First-principles data

single Mg atom adsorbed at the B step edge (triangular microfacet) of Zn(0001) by transition-state theory on r2SCAN+rVV10 (remark: this method missed its lab check on barriers; the prefactor is assumed, and may be tenfold off; only a scale, as the barrier is under 3 kT) → Γ_ex per path for step descent at 25 °C 4.9e+11 s⁻¹, Γ_ex per path for step descent at 100 °C 6.2e+11 s⁻¹, Γ_ex per path for step descent at 250 °C 8.2e+11 s⁻¹, Γ_ex per path for step descent at 400 °C 9.5e+11 s⁻¹
a single Zn adatom at a close-packed step of Rh(100) by transition-state theory on r2SCAN+rVV10 with PBEsol's prefactor (remark: this method missed its lab check on barriers; the program warned about an electronic state; the slab's magnetism may be an artefact; the prefactor is assumed, and may be tenfold off) → Γ_ex per path for step descent at 25 °C 8.4e-11 s⁻¹, Γ_ex per path for step descent at 100 °C 3e-06 s⁻¹, Γ_ex per path for step descent at 250 °C 0.48 s⁻¹, Γ_ex per path for step descent at 400 °C 370 s⁻¹
isolated Zr adatom at a close-packed step edge of V(110) by transition-state theory on r2SCAN+rVV10 with PBEsol's prefactor (remark: this method missed its lab check on barriers; the search for paths was incomplete; the prefactor is assumed, and may be tenfold off) → Γ_ex per path for step descent at 25 °C 0.11 s⁻¹, Γ_ex per path for step descent at 100 °C 53 s⁻¹, Γ_ex per path for step descent at 250 °C 57000 s⁻¹, Γ_ex per path for step descent at 400 °C 2.8e+06 s⁻¹